DFT results

At the r²SCAN+D4 level, tetragonal MgAl2Se4 (P-42m, #111) shows an average volume per atom of 25 Å3/atom.